Calculated properties

4H-SiC, complex of a chlorine-on-carbon substitution and a vanadium-on-silicon substitution, 4H polytype, charge +3, spin 1/2, on the quasi-cubic site of C and the quasi-cubic site of Si, about Cs symmetry by HSE06 hybrid DFT → total carbon spin population -0.01 electrons, total chlorine spin population 0.00 electrons, total silicon spin population 0.03 electrons, total vanadium spin population 0.97 electrons
diamond (C), magnesium–sulfur complex (Mg_{C}–S_{C}), charge -1, spin 1/2, about Cs symmetry by PBEsol on HSE06 geometries (remark: this charge is never the stable one; probably depends on the cell's size) → total carbon spin population 0.83 electrons, total magnesium spin population 0.00 electrons, total sulfur spin population 0.17 electrons